clean Mo(110) surface, MoF6 adsorbed on a full inhibitor layer of (dimethylamino)trimethylsilane (bound by SiMe3(NMe2) → SiC5H14N* + ½ H2; 2.0 per nm²), less one molecule per cell,, 1.54 nm² supercell by transition-state theory on optB88-vdW//r2SCAN+rVV10 (remark: not checked against measurements; with estimated vibrations) => Arrhenius activation energy of molecular desorption (400 °C) 3.38 eV, log10 of the rate constant of molecular desorption in s⁻¹ (250 °C) -16.4, log10 of the rate constant of molecular desorption in s⁻¹ (400 °C) -9.1, log10 of the rate constant of molecular desorption in s⁻¹ (550 °C) -4.5
amorphous InGaZnO₄ surface bearing 6.9 OH groups per nm², methoxo(methyl)bis(methylcyclopentadienyl)hafnium adsorbed, 1.16 nm² supercell by transition-state theory on r2SCAN+rVV10 (remark: not checked against measurements; one patch of a glass that a learned potential made; the slab has a lower form) => Arrhenius activation energy of molecular desorption (250 °C) 1.50 eV, log10 of the prefactor of molecular desorption in s⁻¹ (250 °C) 22.2, log10 of the rate constant of molecular desorption in s⁻¹ (150 °C) 4.2, log10 of the rate constant of molecular desorption in s⁻¹ (250 °C) 7.7, log10 of the rate constant of molecular desorption in s⁻¹ (350 °C) 10.0, log10 of the rate constant of molecular desorption in s⁻¹ (450 °C) 11.6
a-Si₃N₄ with 4.3 F/nm² and 4.3 NH/nm², bis(ethylbenzene)molybdenum adsorbed, 1.16 nm² supercell by transition-state theory on r2SCAN+rVV10 (remark: not checked against measurements; a structure isn't fully relaxed; crowded by its periodic images; one patch of a glass that a learned potential made; the slab has a lower form) => Arrhenius activation energy of molecular desorption (250 °C) 0.83 eV, log10 of the prefactor of molecular desorption in s⁻¹ (250 °C) 17.9, log10 of the rate constant of molecular desorption in s⁻¹ (150 °C) 8.0, log10 of the rate constant of molecular desorption in s⁻¹ (250 °C) 9.9, log10 of the rate constant of molecular desorption in s⁻¹ (350 °C) 11.2, log10 of the rate constant of molecular desorption in s⁻¹ (450 °C) 12.1
GaN(0001) with a mixed 3:1 OH:H₂O termination, one group on every top Ga atom, MoO2Cl2 adsorbed, 1.05 nm² supercell by transition-state theory on ωB97M-V//r2SCAN+rVV10 (remark: not checked against measurements; includes a rearrangement of the surface; the polar slab has an unscreened field; the slab has a lower form) => Arrhenius activation energy of molecular desorption (250 °C) 1.41 eV, log10 of the rate constant of molecular desorption in s⁻¹ (150 °C) 2.8, log10 of the rate constant of molecular desorption in s⁻¹ (250 °C) 6.1, log10 of the rate constant of molecular desorption in s⁻¹ (350 °C) 8.2, log10 of the rate constant of molecular desorption in s⁻¹ (450 °C) 9.8
bare Ru(0001), tricarbonyl(trimethylenemethane)ruthenium adsorbed on a full inhibitor layer of pinacolborane (bound by HBpin → BC6H12O2* + ½ H2; 2.5 per nm²), less one molecule per cell,, 1.57 nm² cell by transition-state theory on rev-vdW-DF2//r2SCAN+rVV10 (remark: not checked against measurements; with estimated vibrations) => Arrhenius activation energy of molecular desorption (250 °C) 3.46 eV, log10 of the rate constant of molecular desorption in s⁻¹ (150 °C) -23.0, log10 of the rate constant of molecular desorption in s⁻¹ (250 °C) -15.1, log10 of the rate constant of molecular desorption in s⁻¹ (350 °C) -9.8
clean W(110) surface, HfCl4 adsorbed on a full inhibitor layer of benzoic acid (bound by PhCOOH → C7H5O2* + ½ H2; 2.0 per nm²), less one molecule per cell,, 1.48 nm² supercell by transition-state theory on r2SCAN+rVV10 (remark: not checked against measurements; with estimated vibrations) => Arrhenius activation energy of molecular desorption (250 °C) 3.48 eV, log10 of the prefactor of molecular desorption in s⁻¹ (250 °C) 18.3, log10 of the rate constant of molecular desorption in s⁻¹ (150 °C) -23.1, log10 of the rate constant of molecular desorption in s⁻¹ (250 °C) -15.2, log10 of the rate constant of molecular desorption in s⁻¹ (350 °C) -9.8
bare TaN(100), cubic phase, distorted, bis(dimethylamino)dimethylsilane adsorbed, 1.54 nm² supercell by transition-state theory on r2SCAN+rVV10 (remark: not checked against measurements; a structure isn't fully relaxed; the ideal slab's distortion is peculiar to this cell) => Arrhenius activation energy of molecular desorption (250 °C) 2.42 eV, log10 of the prefactor of molecular desorption in s⁻¹ (250 °C) 22.1, log10 of the rate constant of molecular desorption in s⁻¹ (150 °C) -6.8, log10 of the rate constant of molecular desorption in s⁻¹ (250 °C) -1.2, log10 of the rate constant of molecular desorption in s⁻¹ (350 °C) 2.5, log10 of the rate constant of molecular desorption in s⁻¹ (450 °C) 5.2
amorphous HfO₂ surface with 6.7 F atoms per nm², MoO2Cl2 adsorbed on a full inhibitor layer of (dimethylamino)trimethylsilane (bound by SiMe3(NMe2) + F* → C2H6N* + SiC3H9F; 2.5 per nm²), 1.19 nm² supercell by transition-state theory on ωB97M-V//r2SCAN+rVV10 (remark: not checked against measurements; one patch of a glass that a learned potential made; the slab has a lower form; with estimated vibrations) => Arrhenius activation energy of molecular desorption (400 °C) 1.20 eV, log10 of the rate constant of molecular desorption in s⁻¹ (250 °C) 6.4, log10 of the rate constant of molecular desorption in s⁻¹ (400 °C) 9.0, log10 of the rate constant of molecular desorption in s⁻¹ (550 °C) 10.6
amorphous MoO3 with 4.1 OH per nm² (a model of molybdenum's native oxide), MoCl5 adsorbed on a full inhibitor layer of acetic acid (bound by AcOH + OH* → C2H3O2* + H2O; 4.1 per nm²), less one molecule per cell,, 1.46 nm² cell by transition-state theory on optB88-vdW//r2SCAN+rVV10 (remark: not checked against measurements; a structure isn't fully relaxed; one patch of a glass that a learned potential made; the reference layer relaxed to a lower form; with estimated vibrations) => Arrhenius activation energy of molecular desorption (400 °C) 0.95 eV, log10 of the rate constant of molecular desorption in s⁻¹ (250 °C) 8.2, log10 of the rate constant of molecular desorption in s⁻¹ (400 °C) 10.3, log10 of the rate constant of molecular desorption in s⁻¹ (550 °C) 11.5
4H-SiC(0001):H (one Si–H bond per topmost Si), bis(ethylbenzene)molybdenum adsorbed, 0.98 nm² supercell by transition-state theory on HSE06-D3(BJ)//r2SCAN+rVV10 (remark: not checked against measurements; a structure isn't fully relaxed; crowded by its periodic images; on the hexagonally stacked one of this polytype's two terraces) => Arrhenius activation energy of molecular desorption (250 °C) 0.84 eV, log10 of the rate constant of molecular desorption in s⁻¹ (150 °C) 7.7, log10 of the rate constant of molecular desorption in s⁻¹ (250 °C) 9.6, log10 of the rate constant of molecular desorption in s⁻¹ (350 °C) 10.9, log10 of the rate constant of molecular desorption in s⁻¹ (450 °C) 11.8
amorphous SiO2 with 4.1 OH per nm², (cyclopentadienyl)tris(dimethylamido)hafnium adsorbed on a full inhibitor layer of (dimethylamino)dimethyl(octyl)silane (bound by SiMe2(nOct)(NMe2) + H* → SiC10H23* + C2H7N; 2.8 per nm²), less one molecule per cell,, 1.45 nm² cell by transition-state theory on optB88-vdW//r2SCAN+rVV10 (remark: not checked against measurements; a better pose may have been missed; one patch of a glass that a learned potential made; the reference layer relaxed to a lower form; the slab has a lower form; with estimated vibrations) => Arrhenius activation energy of molecular desorption (250 °C) 1.11 eV, log10 of the rate constant of molecular desorption in s⁻¹ (150 °C) 5.9, log10 of the rate constant of molecular desorption in s⁻¹ (250 °C) 8.5, log10 of the rate constant of molecular desorption in s⁻¹ (350 °C) 10.2
TiN(111), with a full layer of O in the places of the next N, and H on one O in three, carrying the product of O-H* + MoCp2H2 → O-MoH(C5H5)2* + H2, H2 adsorbed, 0.93 nm² cell by transition-state theory on r2SCAN+rVV10 (remark: not checked against measurements; the precursor's own reaction is doubtful; the reference surface relaxed to a lower form) => Arrhenius activation energy of molecular desorption (250 °C) 0.03 eV, log10 of the prefactor of molecular desorption in s⁻¹ (250 °C) 13.3, log10 of the rate constant of molecular desorption in s⁻¹ (150 °C) 12.9, log10 of the rate constant of molecular desorption in s⁻¹ (250 °C) 13.0, log10 of the rate constant of molecular desorption in s⁻¹ (350 °C) 13.0, log10 of the rate constant of molecular desorption in s⁻¹ (450 °C) 13.0
Si(100)-(2×1) with one Si–OH and one Si–H per dimer and all Si–OH sites along the same edge of the row, (cyclopentadienyl)tris(dimethylamido)hafnium adsorbed, 1.18 nm² supercell by transition-state theory on optB88-vdW//r2SCAN+rVV10 (remark: not checked against measurements) => Arrhenius activation energy of molecular desorption (250 °C) 1.04 eV, log10 of the rate constant of molecular desorption in s⁻¹ (150 °C) 8.2, log10 of the rate constant of molecular desorption in s⁻¹ (250 °C) 10.6, log10 of the rate constant of molecular desorption in s⁻¹ (350 °C) 12.2
disordered RuO2 layer on Ru(0001), with 3.8 OH per nm² (a model of ruthenium's native oxide), bis(ethylcyclopentadienyl)ruthenium adsorbed on a full inhibitor layer of aniline (bound by aniline + OH* → C6H6N* + H2O; 3.8 per nm²), less one molecule per cell,, 1.57 nm² cell by transition-state theory on optB88-vdW//r2SCAN+rVV10 (remark: not checked against measurements; its electronic state is in doubt; one patch of a glass that a learned potential made; with estimated vibrations) => Arrhenius activation energy of molecular desorption (250 °C) 1.44 eV, log10 of the rate constant of molecular desorption in s⁻¹ (150 °C) 1.1, log10 of the rate constant of molecular desorption in s⁻¹ (250 °C) 4.4, log10 of the rate constant of molecular desorption in s⁻¹ (350 °C) 6.6
amorphous WO3 with 4.1 OH per nm² (a model of tungsten's native oxide), carrying the product of O-H* + RuCp2 → O-Ru(C5H5)* + CpH, H2 adsorbed, 1.46 nm² cell by transition-state theory on HSE06-D3(BJ)//r2SCAN+rVV10 (remark: not checked against measurements; one patch of a glass that a learned potential made; the precursor's own reaction is doubtful) => Arrhenius activation energy of molecular desorption (250 °C) 0.01 eV, log10 of the rate constant of molecular desorption in s⁻¹ (150 °C) 11.9, log10 of the rate constant of molecular desorption in s⁻¹ (250 °C) 12.0, log10 of the rate constant of molecular desorption in s⁻¹ (350 °C) 12.0, log10 of the rate constant of molecular desorption in s⁻¹ (450 °C) 12.0
AlN(0001), with NH2 on three in four of the top Al atoms and NH3 on the rest, carrying the product of N-H* + MoO2(acac)2 → N-MoO(OH)(acac)2*, H2 adsorbed, 1.00 nm² cell by transition-state theory on r2SCAN+rVV10 (remark: not checked against measurements; the polar slab has an unscreened field; the precursor's own reaction is doubtful; the reference surface relaxed to a lower form) => Arrhenius activation energy of molecular desorption (250 °C) 0.04 eV, log10 of the prefactor of molecular desorption in s⁻¹ (250 °C) 13.3, log10 of the rate constant of molecular desorption in s⁻¹ (150 °C) 12.8, log10 of the rate constant of molecular desorption in s⁻¹ (250 °C) 12.9, log10 of the rate constant of molecular desorption in s⁻¹ (350 °C) 13.0, log10 of the rate constant of molecular desorption in s⁻¹ (450 °C) 13.0